| crystal | symmetry | system | functional | atomic volume [A^3/atom] |
|---|---|---|---|---|
| Cu2CoI4 | No. 121 | - | DFT-PBEsol | 28.9 |
| AgPtCuAl | No. 47 | - | DFT-HSE06 | 14.6 |
| MoIr5 | Cmmm | at 8 GPa | GAM | 14.1 |
| Ta2V2WFe | No. 99 | - | DFT-PBEsol | 14.5 |